Calculated properties

| Crystal | Case | Functional | Remark | Result |
|---|---|---|---|---|
| bare W(110) slab | MoOF4 adsorbed on a full inhibitor layer of acetylacetone (enol) (bound by Hacac → C5H7O2* + ½ H2; 2.7 per nm²), less one molecule per cell,, simulation cell cross-section 1.48 nm² | transition-state theory on r2SCAN+rVV10 | not checked against measurements; with estimated vibrations | Arrhenius E$_{des}$ for intact molecular desorption at 400 °C 4.52 eV; log10 of the pre-exponential factor for molecular desorption in s⁻¹ at 400 °C 18.5; log10 of the first-order rate constant for molecular desorption in s⁻¹ at 250 °C -25.1; log10 of the first-order rate constant for molecular desorption in s⁻¹ at 400 °C -15.3; log10 of the first-order rate constant for molecular desorption in s⁻¹ at 550 °C -9.2 |
| model Ru native oxide: disordered RuO$_2$ overlayer on Ru(0001), 3.8 OH per nm² | HfCl4 adsorbed on a full inhibitor layer of acetylacetone (enol) (bound by Hacac + OH* → C5H7O2* + H2O; 2.5 per nm²), simulation cell cross-section 1.57 nm² | transition-state theory on optB88-vdW//r2SCAN+rVV10 | not checked against measurements; its electronic state is in doubt; one patch of a glass that a learned potential made; with estimated vibrations | Arrhenius E$_{des}$ for intact molecular desorption at 250 °C 1.66 eV; log10 of the first-order rate constant for molecular desorption in s⁻¹ at 150 °C -1.1; log10 of the first-order rate constant for molecular desorption in s⁻¹ at 250 °C 2.7; log10 of the first-order rate constant for molecular desorption in s⁻¹ at 350 °C 5.3 |
| amorphous SiO2 with 4.1 OH per nm² | MoCl5 adsorbed on a full inhibitor layer of pinacolborane (bound by HBpin + H* → BC6H12O2* + H2; 2.8 per nm²), less one molecule per cell,, 1.45 nm² cell | transition-state theory on optB88-vdW//r2SCAN+rVV10 | not checked against measurements; one patch of a glass that a learned potential made; the slab has a lower form; with estimated vibrations | Arrhenius E$_{des}$ for intact molecular desorption at 400 °C 0.83 eV; log10 of the first-order rate constant for molecular desorption in s⁻¹ at 250 °C 8.5; log10 of the first-order rate constant for molecular desorption in s⁻¹ at 400 °C 10.3; log10 of the first-order rate constant for molecular desorption in s⁻¹ at 550 °C 11.4 |
| bare Mo(110) slab | MoCl5 adsorbed on a full inhibitor layer of ethanol (bound by EtOH → C2H5O* + ½ H2; 5.9 per nm²), less one molecule per cell,, simulation cell cross-section 1.54 nm² | transition-state theory on optB88-vdW//r2SCAN+rVV10 | not checked against measurements; the inhibitors move aside, over an unknown barrier; the reference layer relaxed to a lower form; with estimated vibrations | Arrhenius E$_{des}$ for intact molecular desorption at 400 °C 4.67 eV; log10 of the first-order rate constant for molecular desorption in s⁻¹ at 250 °C -26.9; log10 of the first-order rate constant for molecular desorption in s⁻¹ at 400 °C -16.9; log10 of the first-order rate constant for molecular desorption in s⁻¹ at 550 °C -10.5 |